| crystal | symmetry | system | method | remark | result |
|---|---|---|---|---|---|
| BCuSe₂Ti₂ | P3m1 | - | r2SCAN meta-GGA | - | average volume per atom 15.9 Å^3/atom |
| InGaTeO6 | P42nm | (201) surface | r2SCAN meta-GGA | - | surface formation energy 1.36 J m⁻² |
| F₆Hg₂OSb | Fd3̄m | - | r2SCAN+rVV10 | - | ρ 7.49 g/cm^3; decomposition energy ΔEd (compound minus competing phases) 25 meV atom⁻¹; atomization energy per atom 3.14 eV atom⁻¹; total DOS at the Fermi energy 0.02 per eV per atom |
| La₃NaO₆Ru | R3̄c | - | HSE06 hybrid DFT | with a line 85% as strong at 155 cm⁻¹ | frequency of the most intense IR-active phonon with the HSE06 hybrid functional 454 1/cm |
| HfN₄Zr₂ | Fd3̄m | - | a learned potential, Reuss's bound at 300 K, on a structure that the potential relaxed and DFT didn't | - | Reuss-averaged bulk modulus BR at 300 K (ML potential) 219.1 GPa |
| Ag₂BeSiTe₄ | I4̄ | temperature: 600, bands: hse06, carriers: electrons, doping: 19 | perturbation theory (r2SCAN) | - | AMSET input high-frequency relative permittivity 9.0 |
| Ag2Be6GaAlO10 | P-3m1 | temperature: 300 | Boltzmann equation in r2SCAN | - | average lattice thermal conductivity at 300 K from the Boltzmann transport equation with r2SCAN 48.01 W/mK; r2SCAN phonon thermal conductivity κph in the direction of poorest heat conduction at 300 K 10.81 W/mK; r2SCAN anisotropy ratio (max/min) of the lattice thermal conductivity κL at 300 K 6.2; average frequency-normalised phonon broadening at 300 K at the r2SCAN level 0.6 %; relative coherence contribution to the lattice thermal conductivity at 300 K (BTE, r2SCAN) 1.00 % |
| Co₅In₁₁ | P2/m | - | r2SCAN meta-GGA | - | formation energy from the elements 0.03 eV atom⁻¹ |